DFT results

## α-Al2O3 in R-3c, Cl on O's site next to Ga on Al's site, charge +2, spin 1/2, about C1 symmetry, nucleus: Al with 5 O at 1.77 to 2.04 Å and 1 Cl at 2.27 Å, 2.01 Å from the atom with the most spin
HSE06 results
remark: the isotropic part lacks core polarization
principal ²⁷Al hyperfine value (smallest in size): -7.75 MHz
principal ²⁷Al hyperfine value (middle in size): -9.88 MHz
principal ²⁷Al hyperfine value (largest in size): -10.2 MHz

## AlN, defect pair of a Hf-on-Al substitution and a Ga-on-Al substitution, charge 0, spin 1/2, about C1 symmetry, nucleus: Al with 4 N at 1.87 to 1.90 Å, 5.33 Å from the atom with the most spin
HSE06 results
remark: the isotropic part lacks core polarization
principal ²⁷Al hyperfine value (smallest in size): 24.0 MHz
principal ²⁷Al hyperfine value (middle in size): 24.1 MHz
principal ²⁷Al hyperfine value (largest in size): 27.7 MHz